Computed values

the sublimation Al2(C4H7O3)2(Me)4(s) → Al2(C4H7O3)2(Me)4(g) (C4H7O3 has SMILES COC(=O)C(C)[O-]) (molecular crystal, space group P21/c, 2 formula units per primitive cell, hypothetical packing copied from the Ga analogue) was studied in rev-vdW-DF2 (remark: this method missed its lab check on differences between like compounds; this functional's sublimation energies depend on the pseudopotentials), where its sublimation energy excluding zero-point and thermal contributions equals 148.5 kJ mol⁻¹, its enthalpy of sublimation at 298 K equals 141.6 kJ mol⁻¹, its static sublimation energy without molecular relaxation equals 154.3 kJ mol⁻¹ and its intramolecular energy change on going from the crystal conformation to the relaxed gas-phase conformation equals -5.8 kJ mol⁻¹.

Within PBE0-D4//rev-vdW-DF2, solid Sr(thd)2(thf)4 (C2/c phase, molecular solid, 2 formula units in each primitive cell) (remark: the same calculation in rev-vdW-DF2 missed its lab check on differences between like compounds) is found to have a sublimation energy excluding zero-point and thermal contributions of 161.9 kJ mol⁻¹, a ΔH_sub(298 K) estimated as ΔE_static − 2RT of 157.0 kJ mol⁻¹ and a static sublimation energy (D4 dispersion term only) of 196.1 kJ mol⁻¹.

Within r2SCAN+rVV10//rev-vdW-DF2, solid Zn(hfac)2 (C2/c molecular crystal, primitive cell of 4 formula units, disorder represented by an ordered model) (remark: the same calculation in rev-vdW-DF2 missed its lab check on differences between like compounds) is found to have a sublimation energy excluding zero-point and thermal contributions of 137.4 kJ mol⁻¹ and an enthalpy of sublimation at 298 K of 131.6 kJ mol⁻¹.

Within r2SCAN+rVV10//rev-vdW-DF2, solid Mo2(C8H18N2)3 (C8H18N2 has SMILES CC(C)[N-]CC[N-]C(C)C) (C2/c phase, molecular solid, 2 formula units in each primitive cell) (remark: the same calculation in rev-vdW-DF2 missed its lab check on differences between like compounds) is found to have a sublimation energy excluding zero-point and thermal contributions of 152.6 kJ mol⁻¹ and a ΔH_sub(298 K) estimated as ΔE_static − 2RT of 147.6 kJ mol⁻¹.

Within r2SCAN-D4//rev-vdW-DF2, solid Al2(NEt2)2(tBu)Cl3 (molecular crystal, space group P21/c, 4 formula units per primitive cell, hypothetical packing copied from the Ga analogue) (remark: the same calculation in rev-vdW-DF2 missed its lab check on differences between like compounds) is found to have a sublimation energy excluding zero-point and thermal contributions of 110.8 kJ mol⁻¹, a ΔH_sub(298 K) estimated as ΔE_static − 2RT of 105.8 kJ mol⁻¹ and a static sublimation energy (D4 dispersion term only) of 70.7 kJ mol⁻¹.

solid Ir(C5H7O3)3 (C5H7O3 has SMILES COC(=O)C=C(C)[O-]) (molecular crystal, space group P-1, 2 formula units per primitive cell, hypothetical packing copied from the Al analogue) was studied in r2SCAN-D4//rev-vdW-DF2 (remark: the same calculation in rev-vdW-DF2 missed its lab check on differences between like compounds), where its sublimation energy excluding zero-point and thermal contributions equals 131.4 kJ mol⁻¹, its ΔH_sub(298 K) estimated as ΔE_static − 2RT equals 126.4 kJ mol⁻¹ and its static sublimation energy (D4 dispersion term only) equals 81.9 kJ mol⁻¹.

Within r2SCAN-D4//rev-vdW-DF2, solid Ga(C9H19N)(C3HF6O)3 (C9H19N has SMILES CC1(C)CCCC(C)(C)N1, C3HF6O has SMILES [O-]C(C(F)(F)F)C(F)(F)F) (molecular crystal, space group P21/c, 4 formula units per primitive cell, hypothetical packing copied from the In analogue) (remark: the same calculation in rev-vdW-DF2 missed its lab check on differences between like compounds) is found to have a sublimation energy excluding zero-point and thermal contributions of 127.0 kJ mol⁻¹, a ΔH_sub(298 K) estimated as ΔE_static − 2RT of 122.0 kJ mol⁻¹ and a static sublimation energy (D4 dispersion term only) of 74.7 kJ mol⁻¹.

Within PBE0-D4//rev-vdW-DF2, solid Zr(C15H39N4Si3)(NHtBu) (C15H39N4Si3 has SMILES C[Si](C)(C)[N-]CCN(CC[N-][Si](C)(C)C)CC[N-][Si](C)(C)C) (molecular crystal, space group Cc, 2 formula units per primitive cell, an ordered model of a disordered crystal) (remark: the same calculation in rev-vdW-DF2 missed its lab check on differences between like compounds) is found to have a sublimation energy excluding zero-point and thermal contributions of 115.8 kJ mol⁻¹, a ΔH_sub(298 K) estimated as ΔE_static − 2RT of 110.9 kJ mol⁻¹ and a static sublimation energy (D4 dispersion term only) of 141.9 kJ mol⁻¹.